Computed values

With AM05, we obtain for neutral antisite scandium on the yttrium sublattice in rhombohedral In2 N4 Sc1 Y1 in No. 166 (pure-element reservoirs, 32-atom supercell) (remark: doubtful: it includes the strain energy of another functional's geometry) a formation energy of -0.02 eV.
With PET-OMat-S+D3(BJ) (machine-learned potential), we obtain for a neutral H interstitial in elpasolite Cs2NaYF6 in Fm-3m (30-atom cell, from the pure elements) a formation energy of 2.31 eV.
Calculations on a neutral missing oxygen atom (site 3 of 4) in monoclinic ordered Hf0.5Zr0.5O2 in No. 7 (pure-element reservoirs, 24-atom supercell) with SevenNet-l3i5 (machine-learned potential) yield a formation energy of 6.67 eV.
With DFT (r2SCAN), we obtain for neutral antisite tungsten on the ruthenium sublattice in hexagonal Ru1 W1 in No. 187 (36-atom supercell, Ru-rich conditions) a formation energy of 0.92 eV.
With r²SCAN+rVV10, we obtain for the neutral hydrogen interstitial in orthorhombic Hf1 O4 Si1 in No. 65 (pure-element reservoirs, 24-atom supercell) (remark: doubtful: it includes the strain energy of another functional's geometry) a formation energy of 1.13 eV.
With PBE+D3(BJ), we obtain for a neutral missing zinc atom (site 2 of 2) in trigonal Cd1 O3 Zn2 in No. 156 (pure-element reservoirs, 24-atom supercell) (remark: doubtful: it includes the strain energy of another functional's geometry) a formation energy of 5.67 eV.
Calculations on a neutral missing silver atom in α′-Ag3In in No. 221 (32-atom supercell, Ag-rich conditions) with DFT (PBE) yield a formation energy of 0.48 eV.
Calculations on a neutral C interstitial in TaNbC2 in R-3m (28-atom cell, from the pure elements) with DFT (PBEsol) yield a formation energy of 4.99 eV.
Calculations on a neutral palladium interstitial in orthorhombic PdSi (32-atom supercell, Si-rich conditions) with PET-OMat-S (machine-learned potential) yield a formation energy of 2.02 eV.
Calculations on neutral antisite sulfur on the copper sublattice in orthorhombic Cu2 O4 S1 in No. 70 (pure-element reservoirs, 28-atom supercell) with DFT-LDA (remark: doubtful: it includes the strain energy of another functional's geometry) yield a formation energy of 0.66 eV.
With PET-OMat-S (machine-learned potential), we obtain for the neutral lithium interstitial in orthorhombic Al2 Ru1 in No. 70 (24-atom supercell, Al-rich conditions) a formation energy of 3.96 eV.
With DFT (PBEsol), we obtain for a neutral missing copper atom in monoclinic Al7 Cu1 in No. 10 (32-atom supercell, Al-rich conditions) a formation energy of 0.67 eV.
Calculations on a neutral missing indium atom (site 1 of 5) in trigonal Al1 In5 N6 in No. 156 (pure-element reservoirs, 36-atom supercell) with DFT (PBE) yield a formation energy of 5.93 eV.
With DFT (PBEsol), we obtain for a neutral missing aluminum atom in cubic Al3 Rh1 in No. 221 (32-atom supercell, Rh-rich conditions) a formation energy of -0.32 eV.
With PBE+D3(BJ), we obtain for a neutral missing titanium atom in trigonal S2 Sn1 Te2 Ti1 in No. 156 (pure-element reservoirs, 24-atom supercell) a formation energy of 3.93 eV.
With r²SCAN+D3(BJ), we obtain for a neutral Se vacancy (site 2 of 7) in Hf3Zr2S3Se7 in P3m1 (45-atom cell, from the pure elements) a formation energy of 3.56 eV.
Calculations on a neutral oxygen interstitial in monoclinic Al4 O8 Si1 in No. 12 (pure-element reservoirs, 26-atom supercell) with PBEsol+D3 yield a formation energy of 1.59 eV.
With vdW-DF2, we obtain for a neutral missing sulfur atom (site 1 of 3) in trigonal ordered WS1.5Se0.5 in No. 156 (pure-element reservoirs, 24-atom supercell) (remark: doubtful: it includes the strain energy of another functional's geometry) a formation energy of 2.43 eV.
Calculations on neutral antisite germanium on the molybdenum sublattice (site 2 of 2) in monoclinic Ge1 Mo2 Si7 W2 in No. 6 (pure-element reservoirs, 24-atom supercell) with PET-OMAD-S (machine-learned potential) yield a formation energy of 4.83 eV.
Calculations on the neutral hydrogen interstitial in cubic K1 Nb1 O6 P1 Sr1 in No. 216 (pure-element reservoirs, 40-atom supercell) with PET-MAD-S 1.6 (machine-learned potential) yield a formation energy of 1.79 eV.
Calculations on a neutral missing germanium atom in monoclinic Ge1 Ni1 Pd1 Si1 in No. 11 (pure-element reservoirs, 32-atom supercell) with SevenNet-0 (machine-learned potential) yield a formation energy of 1.21 eV.
Calculations on a neutral Mo-on-Al antisite (site 5 of 5) in WMoAl10 in P312 (36-atom cell, from the pure elements) with PET-OMat-S (machine-learned potential) yield a formation energy of 1.03 eV.
Calculations on neutral antisite selenium on the sulfur sublattice in a sheet of Hf1 S1 Se1 (pure-element reservoirs, 36-atom supercell) with AM05 (remark: doubtful: it includes the strain energy of another functional's geometry) yield a formation energy of 0.34 eV.
Calculations on neutral antisite tellurium on the antimony sublattice (site 2 of 3) in monoclinic Bi1 Sb3 Te6 in No. 8 (pure-element reservoirs, 30-atom supercell) with DFT-LDA (remark: doubtful: it includes the strain energy of another functional's geometry) yield a formation energy of 0.74 eV.